* GaP (gallium phosphide), Nb_Ga center, charge +1, spin 1/2, about D2d symmetry, nucleus: P with 4 Ga at 2.35 to 2.37 Å, 5.94 Å from the atom with the most spin, mean of 4 alike: HSE (remark: the isotropic part lacks core polarization) isotropic ³¹P hyperfine coupling a -1.36 MHz, axial ³¹P hyperfine coupling b (A∥ = a + 2b) -0.69 MHz